Simulation summary

Crystal  Case  Functional  Remark  Result
m-HfO₂  N atom occupying an O lattice site neighboring the H interstitial, minimum-energy configuration at every charge state  HSE06 hybrid DFT  not checked against measurements  algebraically smallest eigenvalue of Pij, the elastic dipole tensor, in the +2 charge state with EF at the valence-band edge (positive if the crystal expands) -0.1 eV; intermediate principal value of the elastic dipole tensor (positive = expansive) for charge state +2, Fermi level at the VBM 5.8 eV; highest principal component of the elastic dipole tensor, P_max (charge state +2, Fermi level at the valence band maximum, positive for expansion of the host) 9.8 eV
Cu3Bi surface alloy on Cu(111), confined to the top layer  -  r2SCAN+rVV10  the added element's arrangement is assumed  work function Φ 4.06 eV